Calculated properties

Crystal; Case; Functional; Remark; Result
Ge-doped rocksalt ZnO with Ge on 2.08% of cation sites and charge-compensating cation vacancies on 2.08%; unstressed, disorder represented by a single Zn46GeO48 quasirandom cell; r2SCAN+rVV10; -; cell volume normalised by the number of cation sites 19.20 Å3
Y-substituted polar orthorhombic Hf0.5Zr0.5O2 with Y on 12.5% of cation sites and 3.12% of the O sites vacant to compensate it; (001) film with εxx = εyy = -2% in the film plane, one Hf14Zr14Y4O62 SQS supercell, homogeneous reversal via space group Pbcm, O atoms traversing the cation planes; r2SCAN+rVV10; -; "V‡ per cation site 33.30 Å3; calculated bandgap (at the transition state) 3.66 eV"
polar orthorhombic Hf0.5Zr0.5O2 with Sn substituting for 6.25% of the cations; (001) film with εxx = εyy = 0% in the film plane, one Hf15Zr15Sn2O64 SQS supercell, homogeneous reversal via space group Pbcm, O atoms traversing the cation planes; r2SCAN+rVV10; -; "V‡ per cation site 32.69 Å3; calculated bandgap (at the transition state) 4.43 eV"
magnesium and zirconium co-doped AlN, hexagonal BN-like polymorph with planarity enforced, 8.33% and 8.33% of cation sites respectively; εxx = εyy = +3% referred to the wurtzite phase's (0001) plane, one SQS realization, Al40Mg4Zr4N48; r2SCAN+rVV10; -; "cell volume normalised by the number of cation sites 20.09 Å3; ratio of lattice constants c/a 1.327; half the trace of the in-plane stress tensor (tensile positive) -11.0 GPa"
rock salt AlN with Ga on 12.5% of the cation sites and La on 12.5% of the cation sites; stress-free, one quasi-random Al36Ga6La6N48 cell; r2SCAN+rVV10; -; cell volume normalised by the number of cation sites 20.52 Å3
Al/W-codoped ZrO2 in the antipolar Pbca phase, 6.25 cation% Al and 3.12 cation% W; unstressed, disorder represented by a single Zr29Al2WO64 quasirandom cell; r2SCAN+rVV10; -; cell volume normalised by the number of cation sites 33.10 Å3
w-AlN with 6.25% Si and 2.08% compensating vacancies on the cation sublattice; (0001) film, -1% biaxial strain, one Al44Si3N48 SQS, lowest-barrier unconstrained switching path found, 48 f.u.; r2SCAN+rVV10; -; "V‡ per cation site 20.59 Å3; axial ratio c/a at the transition state 1.653; calculated bandgap (at the transition state) 3.39 eV"
Mg-Si co-doped wurtzite AlN with 8.33% Mg and 8.33% Si on the cation sites; (0001) epitaxial film, biaxial strain of -1%, alloy modelled by one Al40Mg4Si4N48 SQS, spatially uniform P reversal passing through hexagonal BN-like layers; r2SCAN+rVV10; -; "V‡ per cation site 18.36 Å3; axial ratio c/a at the transition state 1.454; calculated bandgap (at the transition state) 3.92 eV"
w-Al0.75Sc0.25N with 6.25% Zr and 2.08% compensating vacancies on the cation sublattice; (0001) film, +2% biaxial strain, one Al32Sc12Zr3N48 SQS, lowest-barrier unconstrained switching path found, 48 f.u.; r2SCAN+rVV10; -; "V‡ per cation site 22.98 Å3; axial ratio c/a at the transition state 1.423; calculated bandgap (at the transition state) 2.58 eV"
polar orthorhombic (Pca21) HfO2 with Sr on 3.12% of the cation sites and Ta on 6.25% of the cation sites; stress-free, one quasi-random Hf29Ta2SrO64 cell, uniform polarization reversal with oxygen crossing the cation planes, through Pbcm; r2SCAN+rVV10; -; "V‡ per cation site 32.59 Å3; calculated bandgap (at the transition state) 4.20 eV"
wz-Zn0.67Mg0.33O with a cation-site Sr concentration of 4.17%; cell relaxed to zero stress, single Zn30Mg16Sr2O48 SQS, lowest-energy polarization inversion path found with no imposed uniformity, 48 f.u.; r2SCAN+rVV10; -; "V‡ per cation site 24.36 Å3; axial ratio c/a at the transition state 1.569; calculated bandgap (at the transition state) 2.11 eV"
polar orthorhombic (Pca21) Hf0.5Zr0.5O2 with Y on 3.12% of the cation sites and P on 3.12% of the cation sites; stress-free, one quasi-random Hf15Zr15YPO64 cell, uniform polarization reversal with oxygen crossing the cation planes, through Pbcm; r2SCAN+rVV10; -; "V‡ per cation site 32.97 Å3; calculated bandgap (at the transition state) 4.09 eV"
La-substituted polar orthorhombic HfO2 with La on 6.25% of cation sites and 1.56% of the O sites vacant to compensate it; uniform switching with polar-spacer interchange, (111) film, ε_biax = +1%, one quasirandom Hf30La2O63 cell; r2SCAN+rVV10; -; "V‡ per cation site 35.44 Å3; calculated bandgap (at the transition state) 4.15 eV"
polar orthorhombic (Pca21) HfO2 with Sr on 3.12% of the cation sites and W on 3.12% of the cation sites; fully relaxed, one Hf30SrWO64 SQS, uniform shift-across (SA) switching path through Pbcm, O passing through the cation planes; r2SCAN+rVV10; -; "V‡ per cation site 32.64 Å3; calculated bandgap (at the transition state) 2.75 eV"
antipolar orthorhombic (Pbca) HfO2 with Ca on 3.12% of the cation sites and W on 3.12% of the cation sites; stress-free, one quasi-random Hf30CaWO64 cell; r2SCAN+rVV10; -; cell volume normalised by the number of cation sites 32.94 Å3
antipolar orthorhombic (Pbca) ZrO2 with Al on 12.5% of the cation sites and compensating vacancies on 3.12% of the O sites; clamped to the polar phase's (111) plane at 0% biaxial strain, in its own lowest orientation, one quasi-random Zr28Al4O62 cell; r2SCAN+rVV10; -; "cell volume normalised by the number of cation sites 32.93 Å3; half the trace of the in-plane stress tensor (tensile positive) 0.2 GPa"
Be-Ge co-doped wurtzite GaN with 4.17% Be and 4.17% Ge on the cation sites; unstressed, disorder represented by a single Ga44Be2Ge2N48 quasirandom cell; r2SCAN+rVV10; -; "cell volume normalised by the number of cation sites 22.27 Å3; ratio of lattice constants c/a 1.629; average internal structural parameter u 0.3767"
polar orthorhombic (Pca21) ZrO2 with Y on 3.12% of the cation sites and Cl on 1.56% of the anion sites; stress-free, one quasi-random Zr31YO63Cl cell, uniform polarization reversal through the tetragonal structure; r2SCAN+rVV10; -; "V‡ per cation site 34.49 Å3; calculated bandgap (at the transition state) 4.46 eV"
monoclinic (P21/c) ZrO2 with Ga on 12.5% of the cation sites and compensating vacancies on 3.12% of the O sites; clamped to the polar phase's (111) plane at 0% biaxial strain, in its own lowest orientation, one quasi-random Zr28Ga4O62 cell; r2SCAN+rVV10; the monoclinic phase is strongly distorted; "cell volume normalised by the number of cation sites 35.28 Å3; half the trace of the in-plane stress tensor (tensile positive) 2.7 GPa"
calcium and titanium co-doped AlN, hexagonal BN-like polymorph with planarity enforced, 16.7% and 16.7% of cation sites respectively; εxx = εyy = 0% referred to the wurtzite phase's (0001) plane, one SQS realization, Al32Ca8Ti8N48; r2SCAN+rVV10; -; "cell volume normalised by the number of cation sites 20.77 Å3; ratio of lattice constants c/a 1.398; half the trace of the in-plane stress tensor (tensile positive) -25.6 GPa"
polar orthorhombic (Pca21) ZrO2 with Zn on 3.12% of the cation sites and W on 3.12% of the cation sites; fully relaxed, one Zr30ZnWO64 SQS, uniform shift-across (SA) switching path through Pbcm, O passing through the cation planes; r2SCAN+rVV10; -; "V‡ per cation site 32.93 Å3; calculated bandgap (at the transition state) 2.74 eV"
wurtzite AlN with Be on 4.17% of the cation sites and Ge on 4.17% of the cation sites; stress-free, one quasi-random Al44Be2Ge2N48 cell, uniform polarization reversal through the layered hexagonal structure; r2SCAN+rVV10; -; "V‡ per cation site 19.36 Å3; axial ratio c/a at the transition state 1.286; calculated bandgap (at the transition state) 3.39 eV"
Pr-substituted polar orthorhombic HfO2 with Pr on 6.25% of cation sites and 1.56% of the O sites vacant to compensate it; cell relaxed to zero stress, single Hf30Pr2O63 SQS, lowest-energy polarization inversion path found with no imposed uniformity, 32 f.u.; r2SCAN+rVV10; 4f levels left out; "V‡ per cation site 33.36 Å3; calculated bandgap (at the transition state) 4.03 eV"
ZrO2 (Pca2₁); (011) film biaxially strained by +1%, P reversal in 32 f.u., lowest path found, path unconstrained; r2SCAN+rVV10; the saddle is unconfirmed; "V‡ per cation site 33.68 Å3; calculated bandgap (at the transition state) 4.61 eV"